First-principles data

CsTmZnTe3 [Cmcm], (010) surface, ending in half a plane of Cs over half a plane of Cs and 2 Te, from the bulk band edges | DFT-HSE06 (remark: 4f levels left out) | ionization potential: 2.8 eV
Tl3SbS4 [P-1], (001) surface, ending in Tl over S, from the bulk band edges | r2SCAN+rVV10 | ionization potential: 5.1 eV
BaO4TlV(100) slab [Pnma, No. 62], terminated by Tl over 3 O (out of VO3), V (out of VO3) and Ba2O2, from the bulk band edges | DFT-HSE06 | ionization potential: 6.9 eV
YAB (yttrium aluminum borate) [R32, No. 155], (10-11)-oriented surface, terminated by O over O and Al, from the bulk band edges | DFT-r2SCAN | ionization potential: 8.0 eV
Cu7LaO12(100) slab [Im-3, No. 204], terminated by a half layer of O over 2 O and 4 Cu, from the bulk band edges | DFT-HSE06 | ionization potential: 7.1 eV
AgAs2CuSr2(10-12) slab [P-6m2, No. 187], terminated by CuAs over 2 Sr, from the bulk band edges | DFT-r2SCAN | ionization potential: 3.0 eV
copper tantalum telluride(111) slab [P-43m, No. 215], terminated by 3 Cu over 3 Te, from the bulk band edges | r2SCAN+rVV10 | ionization potential: 5.6 eV
Gd3NbO7(102) slab [P-1, No. 2], terminated by O over O and O, from the bulk band edges | DFT-HSE06 | ionization potential: 7.2 eV